DFT results

Calculations on Mg on Ga's site next to interstitial H in zinc-blende GaP (F-43m) (charge -1, spin 1/2, about Cs symmetry, nucleus: Ga with 4 P at 2.34 to 2.37 Å and 1 H at 2.61 Å, 3.88 Å from the atom with the most spin, mean of 2 alike) with DD-PBE0 on HSE06 geometries (remark: this charge is never the stable one; the isotropic part lacks core polarization) yield an isotropic hf interaction constant a of ⁶⁹Ga of 143 MHz and an axial hyperfine coupling constant b of ⁶⁹Ga (with A∥ = a + 2b) of 1.47 MHz. With HSE, we obtain for C on O's site next to Si on Zr's site in monoclinic ZrO2 (P21/c) (in its lowest form at each charge) (remark: its two charges lie on unlike sites or axes; not checked against measurements) an ε(+2/-2) − E_VBM at ΔV/V = -1.5% (hydrostatic) of 3.549 eV, an ε(+2/-2) − E_VBM at ΔV/V = +1.5% (hydrostatic) of 3.461 eV, a defect level E(+2/-2) − Ev, (001) biaxial strain of -2% of 3.533 eV, a defect level E(+2/-2) − Ev, (001) biaxial strain of +2% of 3.499 eV, an ε(+2/-2) − E_VBM under [100] uniaxial stress at -1% strain of 3.508 eV and an ε(+2/-2) − E_VBM under [100] uniaxial stress at +1% strain of 3.485 eV. With r²SCAN, we obtain for Ga on As's site next to S on As's site in zinc-blende GaAs (F-43m) (charge +1, Cs symmetry) (remark: the ground state's spin is unsure) an average S–Ga bond length (4 bonds of the defect S, 64-site supercell, single k-point) of 2.471 Å and a net integrated spin magnetization of 2 μB. Calculations on the recoil ejection of HfCl3 from the surface of chlorinated m-HfO2(-111) with 2.3 singly coordinated and 6.9 bridging Cl per nm² (whole-group outward normal kick of HfCl3 (shared ligands counted), surface bonds 4 Hf-O + 5 Cl-Hf, Hf depth 2.16 Å below the highest atom, 1.31 nm² cell at 0 K) with r²SCAN (remark: not checked against measurements) yield an energy required to fully detach neutral HfCl3 without re-optimisation of either fragment of 15.31 eV. With rev-vdW-DF2, we obtain for Al(N(CH3)2)F* → Al(N(CH3)2)* + F* on Al-terminated Ni2Al3(10-11) a transition-state Al–F bond length for the bond being broken of 3.31 Å, an absolute value of the transition-state imaginary frequency, frozen slab of 71 cm-1, a net charge on the adsorbate at the saddle point (Bader partitioning) of -1.29 e and a ΔZPE‡ (forward) of -0.02 eV. Calculations on an ordered monolayer of the thiol C6H6S (R-SH → RS* + H*, R = phenyl, H* on a surface anion) on clean rutile TiO2(110) (areal density 2.61 nm⁻², 1-molecule supercell) with rev-vdW-DF2 (remark: sensitive to the slab's thickness) yield an average number of bonds formed with the substrate of 1 per molecule and a bond distance between the adsorbate S and the surface Ti of 2.44 Å. With harmonic transition-state theory on rev-vdW-DF2, we obtain for dissociation of adsorbed cyclo[CH2CH2CH2CH2CHCH] into adsorbed cyclo[CH2CH2CH2CHCHCH] and adsorbed H on the Si/Ti-terminated C54-TiSi2(131) slab (axis convention a < b < c) (remark: this method missed its lab check on barriers) a decadic logarithm of the forward rate coefficient in s⁻¹ at 200 °C of 10.4, a decadic logarithm of the forward rate coefficient in s⁻¹ at 300 °C of 10.9, a decadic logarithm of the forward rate coefficient in s⁻¹ at 400 °C of 11.3, a log10 of the backward rate constant in site⁻¹ s⁻¹ at 300 °C and unit coverages of 9.9 and a log10 of the reaction probability per incident gas molecule at 300 °C of 0.0. Calculations on a tungsten-for-hafnium substitution in HZO (Pc) (polar orthorhombic phase, Hf and Zr in alternate (001) planes, charge -1, spin 3/2, about C1 symmetry, nucleus: O with 1 Hf at 2.03 Å and 2 Zr at 2.03 to 2.14 Å, 2.8 Å from the atom with the most spin) with DD-PBE0 on HSE06 geometries (remark: the sign means little, as η is near 1) yield a CQ(¹⁷O) of 0.79 MHz. With r²SCAN+rVV10//rev-vdW-DF2, we obtain for the reaction Hf(MeCp)2(NH2)* + H* → Hf(MeCp)(NH2)* + MeCpH* on Hf/N-terminated HfN(100) (MeCpH: 1-methylcyclopentadiene) (remark: the same calculation in rev-vdW-DF2 missed its lab check; the saddle is only one stage's, and another may be higher; DFT didn't follow the whole path) a ΔE‡ from the separately adsorbed reactants of 1.46 eV. With rev-vdW-DF2, we obtain for the band of the antisymmetric Si-N stretch of NH bonded to two Si (2 modes per cell) at the reacting site before the step N-H* + MoCl5 → N-MoCl4* + HCl on β-Si3N4(0001) with surface densities of 6.0 nm⁻² for NH2 and 6.0 nm⁻² for NH (slab model with a cell area of 1.5 nm²) (remark: not checked against measurements; less sure, as it couples to atoms that were held) an IR band intensity per simulation cell (electric field along the surface normal) of 6.4 km/mol. Calculations on the surface reaction Si3H8* → SiH3SiHSiH3* + H* on CoSi (100), Co/Si-terminated, carrying 1.9 EtCp per nm² beforehand (periodic surface cell of 1.56 square nanometres) with harmonic transition-state theory on RPBE//rev-vdW-DF2 (remark: it may split as it lands; the barrier may be too high, as the path starts above the reactants' lowest state) yield a decadic logarithm of the forward rate coefficient in s⁻¹ at 200 °C of 7.6, a decadic logarithm of the forward rate coefficient in s⁻¹ at 300 °C of 8.7 and a decadic logarithm of the forward rate coefficient in s⁻¹ at 400 °C of 9.4. With ωB97X-D3(BJ), we obtain for the gas-phase proton-transfer reaction Hf(CH3O)4 + CH3CH2OH → Hf(CH3CH2O)(CH3O)3 + CH3OH a Hf-O distance (new bond, first product) of 1.94 Å, a MBO of the newly formed Hf–O bond in product 1 of 0.99, a Hirshfeld partial charge on the Hf atom of the first product of 0.87 e, a r(H–O) for the bond formed in the second product of 0.96 Å and a Mayer bond order of the new H-O bond in the second product of 0.98. Calculations on the Ge(GeH3)3-H germanium model cluster with its Ge-H bond oxidized by H2O2 + NH3 in aqueous solution (1 mol dm⁻³ preassociated etchant, 3 further water molecules treated explicitly, oxidation in one elementary step) with PBE0-D3(BJ)/SMD//B3LYP-D4 (remark: this method missed its lab check; the change with temperature is unreliable; ωB97M-V's barriers for Ge and SiGe are far above those from measured etch rates) yield a log₁₀(k_TST/s⁻¹) per bond (80 °C, [preassociated etchant] = 1 M) of -6.4. With HSE, we obtain for an Al atom (bonded to 1 F at 1.71 Å and 4 O at 1.82 to 2.05 Å; bonded to the added F; 2.2 Å into the amorphous Al2O3 from the interface) at an As dangling bond (backed by one As, one Ga and one In) with added F (charge -1; spin moment 1 μB; 0.2 Å into the In0.5Ga0.5As from the interface) in a stack of Al2O3 on As-terminated In0.5Ga0.5As(001) (remark: one small model of the interface; the alloy is an ordered stand-in; the passivant doesn't stay bonded at the defect; the defect has rebonded away from its first site) an IAO atomic charge of aluminum in the electronic ground state of 1.38 e. Calculations on an O atom (bonded to 1 In and 2 Ga; 3.37 Å from the defect) at an O vacancy (charge +2; the missing O was bonded to 2 In and 2 Ga; nearest metals In at 2.1 Å, Ga at 2.2 Å, In at 2.2 Å, Ga at 2.5 Å and Ga at 3.7 Å) in non-crystalline In-Ga oxide of metal composition In:Ga = 2:1 with r²SCAN (remark: not checked against measurements; a learned potential made the glass; without the cell's charged background, about 0.2 eV higher per unit of positive charge; with the core hole its sign may differ) yield an O 1s XPS binding energy shift (initial-state approximation) referenced to the mean of all O sites in the defect-free film of 0.27 eV and an initial-state O 1s core-level binding energy shift relative to the same atom in the defect-free structure of 0.32 eV. With LC-ωPBE-D3(BJ)/SMD//B3LYP-D4, we obtain for the oxidation by aqueous H2O2 plus HF of the Si-Si back bond of SiH-Si at a corner of an H-capped Si10 cluster ((111) model) (1 mol dm⁻³ preassociated etchant, 3 further water molecules treated explicitly, oxidation in one elementary step) (remark: this method missed its lab check) a G_rel of the reactant complex (RC) at 25 °C, with the infinitely separated reactants set to zero of 24.3 kJ/mol, a Gibbs free energy of activation from the separated reactants, 2 × Si–O formed, Si–Si and O–O broken, 4 H transferred, T = 25 °C of 156.7 kJ/mol and a free energy of the product complex with respect to the isolated reactants at 25 °C of -438.5 kJ/mol. With LAK on r²SCAN geometries, we obtain for an O atom (bonded to 3 Ga; 3.76 Å from the defect) at interstitial H (charge +1; as a hydroxyl; nearest metals Ga at 2.4 Å, Ga at 2.5 Å, Ga at 2.5 Å, Ga at 2.6 Å and In at 3.2 Å) in non-crystalline In-Ga oxide of metal composition In:Ga = 1:1 (remark: such values missed their lab check; a learned potential made the glass) a ¹⁷O NMR quadrupolar coupling parameter C_Q of 4.64 MHz. With r²SCAN, we obtain for an extra Ag atom in amorphous sp²-bonded BN (charge +1, mean over cells) (remark: the glass is a bond-switching model) a QTAIM charge of Ag at the start of migration of 0.58 e, a total spin magnetic moment at the initial NEB endpoint of 0.0 μB, a minimum Ag–neighbour separation at the beginning of the migration path of 2.18 Å and a strain energy of the glass in the initial state of migration of -1.88 eV. With RPBE ΔSCF on r²SCAN+rVV10 geometries, we obtain for a C atom (bonded to H and 2 C; one of 4 alike) of intact adsorbed benzotriazole on pristine CoSi2(111) terminated by a complete Si–Co–Si triple layer (coverage = 0.91/nm2) (remark: its lab check passed, but had no case like this) a C 1s binding energy (referenced to the Fermi level, calibrated to one measured line) of 284.55 eV. With r²SCAN+rVV10, we obtain for zinc blende Zn0.67Mg0.33O with Sr on 16.7% of the cation sites (stress-free, one quasi-random Zn24Mg16Sr8O48 cell) a V per cation of 25.62 Å³. With PBE0-D3(BJ)/SMD//B3LYP-D4, we obtain for the aqueous oxidation of the Si-Ge bond of SiH(GeH3)2-GeH3 (a cluster model of SiGe) by ClO⁻ (3 further explicit waters, etchant at 1 mol/L, multistep oxidation) (remark: this method missed its lab check; the change with temperature is unreliable; only the oxidant's O transfer was searched, and its Cl transfer may be much faster; ωB97M-V's barriers for Ge and SiGe are far above those from measured etch rates) a per-bond log10 TST rate (rate in s⁻¹) for 1 M etchant at T = 80 °C of 2.7. With ωB97M-V/SMD//B3LYP-D4, we obtain for the cleavage of the Si–N bond by H3PO4 in water for the SiF3-NHCH3 cluster model of SiCN (3 extra explicit H2O, [etchant] = 1 M, associative pathway) (remark: this method missed its lab check; no saddle was found, so a constrained structure stands in for it) a ΔG‡(TS1) vs. separated reactants (Si–O formation, 25 °C) of 34.1 kJ/mol. With r²SCAN on r²SCAN+rVV10 geometries, we obtain for a Br atom (bonded to 2 In of the surface) of reacted HBr (split into Br (on In) and H (on O)) on bixbyite In2O3 exposing an adsorbate-free (111) plane (coverage = 0.56/nm2) (remark: other products may be lower) a Br Bader charge (ground state) of -0.62 e, a Q_Bader of Br (final state, incl. core-hole charge) of 0.05 e and a change in adsorbate Bader electron population from the ground state to the core-hole state (overestimates electron transfer) of 0.32. Calculations on the reaction Ir(EtCp)(cod)* → Ir(cyclo[C(CHCH3)CHCHCHCH])(cod)* + H* on Ir(111) precovered with 3.7 CO per nm² (1.61 nm² cell, cod: 1,5-cyclooctadiene) with rev-vdW-DF2 (remark: this method missed its lab check on clean surfaces' barriers) yield an activation barrier relative to the adsorbed reactant of 0.60 eV.